| Compound | System | Functional | Remark | Result |
|---|---|---|---|---|
| a-InGaO (In:Ga = 1:2) | O atom (of a hydroxyl; neighbours Ga at 1.87 Å (which has 4 O), Ga at 1.88 Å (4 O); H at 1.089 Å; 1.09 Å from the defect) at interstitial H (charge -1; as a hydroxyl; nearest metals Ga at 2.4 Å, Ga at 2.4 Å, Ga at 2.5 Å, Ga at 2.7 Å and In at 2.9 Å) | DFT-r2SCAN | such values missed their lab check; a learned potential made the glass; metals trap two of the electrons, and in HSE06 such forms are almost never as stable as charge +1; includes a lasting rearrangement of the glass | nuclear quadrupole coupling constant C_Q of ¹⁷O 5.46 MHz; asymmetry parameter of the nuclear quadrupole interaction 0.14 |
| monoclinic ZrO2(001) hydroxylated with 7.5 bridging OH/nm² | recoil ejection of H from the surface, kick along the outward normal to the H atom, which has 1 H-O bond to the surface and is outermost, 1.07 nm² cell at 0 K | r2SCAN molecular dynamics | not checked against measurements; a weaker kick sends it skimming sideways, and might free it in the end; from the kinematics of one elastic head-on hit from behind, so not a sputtering threshold | incident He ion energy Ei at which T_max reaches the recoil threshold 9.91 eV; incident Ne ion energy Ei at which T_max reaches the recoil threshold 35.1 eV; incident Ar ion energy Ei at which T_max reaches the recoil threshold 66.3 eV; incident Kr ion energy Ei at which T_max reaches the recoil threshold 136 eV; incident Xe ion energy Ei at which T_max reaches the recoil threshold 211 eV; lowest primary electron energy able to impart the threshold recoil 2.92 keV |
| reaction Rh(CH3C(O)CHC(CH2)O)(acac)2* → Rh(acac)2* + CH3C(O)CHC(CH2)O* on Rh(111) precovered with 23.5 B per nm² | 1.57 nm² cell, acac: acetylacetonate | harmonic transition-state theory on optB88-vdW//rev-vdW-DF2 | the same calculation in rev-vdW-DF2 missed its lab check on clean surfaces' barriers; the surface itself rearranges; the layer rearranges into a lower form than its reference; the layer has a lower arrangement that the search missed; counts from the reactant's rearranged layer; the search may have missed a lower arrangement of the layer | log10 of the rate constant of the forward reaction in s⁻¹ at 200 °C 9.0; log10 of the rate constant of the forward reaction in s⁻¹ at 300 °C 9.9; log10 of the rate constant of the forward reaction in s⁻¹ at 400 °C 10.5 |
| a bilayer of GaSe-type In2SSe (S-In-In-Se from the bottom) midway between AbbA BaaB and AbbA CbbC stacking | sites lettered from the bottom, anions in capitals | HSE06-D3(BJ) on r2SCAN+rVV10 geometries | not checked against measurements; sensitive to the layer spacing, which this method didn't relax | ΔE relative to AbbA BaaB stacking 23.58 meV per unit cell |
| [Sn(C2H4NO2)(OH)4]- in aqueous media | octahedral, singlet, ligand bound by 1 amine N and 1 carboxyl O; ligand, in any protonation state: glycinate | B3LYP-D4/C-PCM with no outer waters | - | O–H bond length for the most positively charged H 0.970 angstrom; ZPE correction 318.3 kJ/mol; coordination number of the Sn center 6 |
| bare GaN(10-10) | ordered monolayer of the carboxylic acid C12H24O2 (R-COOH → RCOO* + H*, R = undecyl, H* on a surface anion), 4.06 molecules per nm², 2 per cell | r2SCAN+rVV10 on rev-vdW-DF2 geometries | this kind of calculation missed its lab check; such changes were mostly too negative | WF shift vs. uncoated substrate (flat-band vacuum-level step) -0.79 eV |
| (CH3)2NNH2* dissociation to N(CH3)2* + NH2* on Ir(111) with 3.1 acac/nm² preadsorbed | 1.61 nm² cell, acac: acetylacetonate | harmonic transition-state theory on RPBE//rev-vdW-DF2 | the layer has a lower arrangement that the search missed; the layer rearranges into a higher form than its reference, and a lower one may exist; the search may have missed a lower arrangement of the layer; any barrier to entering the layer is left out; may be too fast, as any rise to the separated fragments isn't counted | log10 of the reactive sticking coefficient at 300 °C, neglecting site blocking by the layer -27.1 |
| GaAs (001) (beta2(2x4) reconstruction, otherwise clean) | reaction Ga(C2H5)2* → GaC2H5* + H* + C2H4(g) (β-hydride elimination; the group's β H atom goes to a surface As atom that is two bonds from its site) at a threefold atom at the trench's edge and the dimer atom that it bears (Ga-H and As-Ga(C2H5)2), 2.55 nm² cell | r2SCAN+rVV10 | not checked against measurements | desorption energy of the gas-phase product 0.49 eV |
| H/Si0.5Ge0.5(100)-(2×1) (1 H per dimer atom) + HF (3.3 nm⁻²) | recoil ejection of F from the surface, kick along the outward normal to the F atom, which has 1 F-Si bond to the surface and is outermost, 1.22 nm² cell at 0 K, one trajectory after a recoil of 8.195 eV | r2SCAN molecular dynamics | - | increase in potential energy at t = 6.14 fs 1.71 eV; increase in potential energy at t = 13.36 fs 3.54 eV; increase in potential energy at t = 22.06 fs 4.78 eV; increase in potential energy at t = 31.06 fs 5.53 eV; increase in potential energy at t = 44.56 fs 6.22 eV; increase in potential energy at t = 59.56 fs 6.59 eV |
| a single O adatom on monolayer 1T-PtSe2 | - | HSE06+D3(BJ)//r2SCAN+rVV10 | not checked against measurements | adsorption energy referenced to the isolated gas-phase atom (negative if bound) -2.631 eV |
| amorphous In-Ga-Zn oxide (In:Ga:Zn = 1:3:6) | hydroxyl's O at interstitial H (charge +1) | r2SCAN with a full core hole | such values missed their lab check; a learned potential made the glass; some sites aren't minima in HSE06; some sites include a lasting rearrangement of the glass | dispersion (1 s.d.) of oxygen K-edge X-ray absorption centroids across 31 sites 0.25 eV; E_centroid (O K-edge XAS, 528–548 eV, 1 eV broadening, calibrated to expt. ZnO peak, avg. of the 7 sites bonded to 1 Ga + 1 Zn) 539.55 eV; E_centroid (O K-edge XAS, 528–548 eV, 1 eV broadening, calibrated to expt. ZnO peak, avg. of the 3 sites bonded to 1 Ga + 2 Zn) 539.58 eV; E_centroid (O K-edge XAS, 528–548 eV, 1 eV broadening, calibrated to expt. ZnO peak, avg. of the 3 sites bonded to 1 In + 1 Zn) 539.29 eV; E_centroid (O K-edge XAS, 528–548 eV, 1 eV broadening, calibrated to expt. ZnO peak, avg. of the 6 sites bonded to 1 In + 2 Zn) 539.39 eV; centroid of the O K-edge X-ray absorption spectrum between 528 and 548 eV, broadened by 1 eV, aligned to the experimental peak of ZnO and averaged over the 8 sites where O is coordinated by 3 Zn 539.56 eV |
| α-cristobalite SiO2(101) surface with 4.9 single silanol groups/nm² | reaction Ga-O-H* + SiCl4 → Ga-O-SiCl3* + HCl (next cycle's ligand exchange; following O-H* + GaMe3 → O-GaMe2* + CH4 and then O-GaMe2* + H2O → O-GaMe(OH)* + CH4 and then O-GaMe(OH)* + H2O → O-Ga(OH)2* + CH4; the grafted Ga is bonded to one O and one OH of the surface), 1.63 nm² cell | r2SCAN+rVV10 | the starting surface has a lower form | change in outward dipole moment per cell from the pre-reaction to the post-reaction surface (any gaseous product removed) -0.21 e Å |
| SiH2I2 adsorbed on fluorinated bixbyite Y2O3(111), with 3.1 bridging F per nm² | coverage 0.52 per nm², intact | HSE06-D3//r2SCAN+rVV10 | not checked against measurements; at best metastable, as a reacted form is lower in r2SCAN+rVV10 | adsorption energy (negative if bound) -1.91 eV |
| AlI3 on Al3Sc(111) with mixed Al/Sc termination and a Me-amd precoverage of 2.5 per nm² | 2.03 nm² cell, Me-amd: N,N'-dimethylacetamidinate | rev-vdW-DF2 | an adsorbed state may be short-lived; it may split as it lands | d_min(Al_ads-Al_surf) 2.55 angstrom; minimum adsorbate–surface Al–Sc distance 3.27 angstrom; minimum adsorbate–surface I–Sc distance 3.14 angstrom; minimum adsorbate–surface I–Al distance 3.24 angstrom; longest Al-I bond length in the adsorbate 2.80 angstrom |
| B4 ZnO | Li substituting for Zn paired with Ag substituting for Zn, charge 0, spin 1, about Cs symmetry, nucleus: Li with 4 O at 1.94 to 2.05 Å, part of the defect, 3.36 Å from the atom with the most spin | DFT-HSE06 | - | smallest-magnitude principal value of the ⁷Li hyperfine tensor -1.16 MHz; ⁷Li principal hyperfine coupling constant of intermediate magnitude 1.21 MHz; ⁷Li principal hyperfine coupling constant of largest magnitude -1.99 MHz |
| amorphous mixed oxide of indium, gallium and zinc in the atomic proportions 2:3:1 | In atom (bonded to 6 O; 3.31 Å from the defect) at interstitial H (charge -1; as H on metal; nearest metals In at 2.0 Å, In at 2.0 Å, Ga at 2.6 Å, Zn at 3.2 Å and In at 3.3 Å) | DFT-r2SCAN | not checked against measurements; a learned potential made the glass; usually not the lowest form at this charge; without the cell's charged background, about 0.2 eV higher per unit of positive charge; with the core hole its sign may differ | initial-state contribution to the In 1s binding energy shift from the average over In atoms in the defect-free film -0.24 eV; In 1s binding energy shift without final-state effects, relative to the same atom in the absence of the defect -0.07 eV |
| N_O defect near the interface between amorphous HfO2 and the amorphous InGa3Zn2O8 beneath it | 0.6 Å into the amorphous InGa3Zn2O8 from interface 1 | DFT-HSE06 | one site in one model; a metastable level; the glass itself may hold the carrier; this method missed its lab check | E(0/-1) − EV, with EV of amorphous InGa3Zn2O8 2.42 eV |
| amorphous Ga-Zn oxide (Ga:Zn = 2:1) | O atom (bonded to 1 Ga and 2 Zn at 1.85 to 2.02 Å), defect-free, quenched sample 5 | r2SCAN with semicore states | such values missed their lab check; a learned potential made the glass | nuclear quadrupole coupling constant C_Q of ¹⁷O 6.42 MHz |
| Ge(111) with a full layer of H, one on each top Ge atom | etch step (*Ge)2GeI2 + I(g) → (*Ge)GeI3 + *Ge• (I• breaking the Ge-Ge back bond; once the site has reacted with 1 HI), 1.25 nm² cell | rev-vdW-DF2//r2SCAN+rVV10 | not checked against measurements; without the halogen atom's spin-orbit coupling | pre-reaction adsorption energy, negative for a bound state -0.74 eV; minimum ΔE_rxn over the sites sampled (separated reactants → product) -0.94 eV |
| amorphous In-Ga-Zn oxide (In:Ga:Zn = 5:1:6) | Zn atom (neighbours O at 1.90, 1.98 and 2.00 Å; nearest metal Zn at 2.80 Å; 1.89 Å from the defect) with the most spin in its sphere at an O vacancy with one H 2.7 Å away (charge 0; as H on metal; the missing O was bonded to 1 In and 3 Zn; the metals nearest to the vacant site are Zn at 1.9 Å, Zn at 2.0 Å, In at 2.2 Å, Zn at 2.2 Å and Zn at 3.1 Å) | HSE06 on r2SCAN geometries | not checked against measurements; a learned potential made the glass; it may ionize in a larger cell; the isotropic part lacks core polarization; this form is never the stable one in HSE06 | A_iso(⁶⁷Zn) 273 MHz; principal ⁶⁷Zn hyperfine coupling constant of smallest magnitude 263 MHz; intermediate-magnitude principal value of the ⁶⁷Zn hyperfine tensor 265 MHz; ⁶⁷Zn hyperfine principal value (largest in magnitude) 291 MHz |
| a shorted capacitor of wurtzite ZnO (0001) between CoAl(110) electrodes | 8 cation planes thick, CsCl-type CoAl strained to fit the film, single domain | LDA on r2SCAN+rVV10 geometries | not checked against measurements; an interface reacted; carriers spilled into the film in r2SCAN+rVV10, so barriers and fields reflect a pinned band edge, not the interface | normal component of the electric field within the film (negative if directed against the polarisation) 5.2 MV/cm |
| rock-salt MgO with 2 Sc for Mg and 1 Mg vacancy in 16 formula units | lowest arrangement found, stress-free, space group Fmm2, pseudocubic axes a ≤ b ≤ c, single domain at 0 K and fixed strain | r2SCAN+rVV10 with PBEsol's Born charges and ε∞ | this method missed its lab check; r2SCAN+rVV10 misses the rise in permittivity seen in real (Be,Mg)O films | average static permittivity ⟨εs⟩ 11.3; a-axis static dielectric constant 11.1; static dielectric constant along b 11.1; static permittivity εc 11.7 |
| a-GaZnO (Ga:Zn = 1:2) | O atom (bonded to 1 Ga and 3 Zn at 1.97 to 2.08 Å), defect-free, quenched sample 3 | LAK on r2SCAN geometries | such values missed their lab check; a learned potential made the glass | nuclear quadrupole coupling constant C_Q of ¹⁷O 2.39 MHz |
| a-InZnO (In:Zn = 5:1) | O atom (bonded to 4 In; 3.09 Å from the defect) at an O vacancy holding one H (charge +1; as H on metal; the missing O was bonded to 3 In and 1 Zn; nearest metals In at 2.1 Å, In at 2.2 Å, In at 2.6 Å, Zn at 3.3 Å and In at 3.4 Å) | DFT-r2SCAN | such values missed their lab check; a learned potential made the glass | nuclear quadrupole coupling constant C_Q of ¹⁷O 1.85 MHz; asymmetry parameter of the nuclear quadrupole interaction 0.42 |
| one Sc atom filling a single Ru vacancy 4.2 Å beneath the Al/Ru-terminated (110) facet of RuAl | - | RPBE on rescaled rev-vdW-DF2 geometries | the same calculation in rev-vdW-DF2 missed its lab check on pure metals | energy to replace one ruthenium atom with scandium using the elemental solids as reservoirs 0.37 eV |
| reaction TaF5* + Al* → TaF4* + AlF* on Al-terminated Al3Ta(110) precovered with 17.2 Al per nm² | 1.4 nm² cell | optB88-vdW//rev-vdW-DF2 | the same calculation in rev-vdW-DF2 missed its lab check on clean surfaces' barriers; the barrier may be too low, as DFT didn't follow the whole path; a lower minimum lies just before the saddle; DFT didn't follow the whole path | activation energy relative to the separately adsorbed reactants 0.30 eV |
| a-InZnO (In:Zn = 2:1) | O atom (bonded to 1 In and 3 Zn; 3.11 Å from the defect) at interstitial H (charge +1; as a hydroxyl; nearest metals Zn at 2.4 Å, Zn at 2.5 Å, In at 2.6 Å, Zn at 2.6 Å and Zn at 3.0 Å) | LAK on r2SCAN geometries | such values missed their lab check; a learned potential made the glass | nuclear quadrupole coupling constant C_Q of ¹⁷O 1.93 MHz |
| Si–N bond scission by aqueous HF/HCl in the SiN_x model cluster Si(NHSiH3)(NH2)2-NHSiH3 | 3 further explicit waters, etchant at 1 mol/L, its parts already together, associative path | ωB97M-V/SMD//B3LYP-D4 | this method missed its lab check; probably overstates the barrier, as another protonated group would leave first; ωB97M-V's Si-N barriers are far below those from measured etch rates | gas-phase electronic component of the free-energy barrier at 25 °C 59.4 kJ/mol; continuum solvation contribution to the Gibbs energy of activation at 25 °C -4.7 kJ/mol; ZPE correction to the activation free energy at 25 °C -9.3 kJ/mol; thermal enthalpy correction to ΔG‡ (excluding ZPE) at 25 °C -8.6 kJ/mol; −TΔS contribution to ΔG‡ at 25 °C 19.6 kJ/mol |
| hafnon (HfSiO4) | Si-on-Hf antisite defect paired with a Si-on-Hf antisite defect, charge +3, C1 symmetry, local vibrational mode: the 3rd highest of 4 found about its light atoms, in a phonon gap | DFT-r2SCAN | its lab check passed, but had no case like this; further local modes may be missing | harm. freq. 743 cm^-1; mode wavenumber in the harmonic approximation when both Si atoms in the defect are ³⁰Si rather than ²⁸Si 738 cm^-1 |
| V_Ge near the Al2O3/Ge(001) interface | 0.6 Å into the Ge from interface 1, the upper (001) face of Ge against Al2O3, at a site bonded to 2 Ge + 2 O, Fermi level at the VBM of Ge, against Ge | DFT-HSE06 | one site in one model; includes a wider rearrangement of the stack; not converged with the cell's size; not checked against measurements | E_form(q = -2) 2.22 eV |
| O diffusion along the coincidence interface of Cu(111) with N-terminated wurtzite AlN(000-1) | matched at 13:9 surface cells, rotated by 13.9°, AlN strained by -2.2% and -2.2% | RPBE | the same calculation in r2SCAN missed its lab check; an idealized interface; the cell's two interfaces act on each other across the thin layer | excess energy of O on a substitutional site over the most favorable O configuration there 0.00 eV |
| gas-phase dissociation Nb(iPr)F4⁺ → Nb(iPr)F3 + F⁺ | - | ωB97M-V//ωB97X-D3(BJ) | not checked against measurements | dissociation energy at 0 K 13.78 eV |